| Formula | Space group | System | Functional | Result |
|---|---|---|---|---|
| orthorhombic Ta2HfC3 | Immm, no. 71 | - | DFT (PBEsol) | atomic volume 11.3 Å³ per atom |
| monoclinic ordered Zr0.5Ti0.5N | C2/m, no. 12 | - | DFT (PBEsol) | minimum distance between any two atoms 2.117 Å |
| phi-In2Ag | I4/mcm, no. 140 | (101) surface plane, d_slab = 8.9 Å | DFT (PBE) | work function φ 3.92 eV |
| rhombohedral ordered In0.5Ga0.5Se | R3m, no. 160 | 2D slab, 1 ML | PBE0@PBE | calculated bandgap energy 3.01 eV |